Computed values

* manganese iron gold nitride (Mn2Fe6AuN9) (R-3m): r²SCAN shear modulus 61 GPa, E-modulus 162 GPa
* Ni$_{3}$Ga$_{3}$Ge$_{2}$ (R3m): r²SCAN shear modulus 61 GPa, E-modulus 158 GPa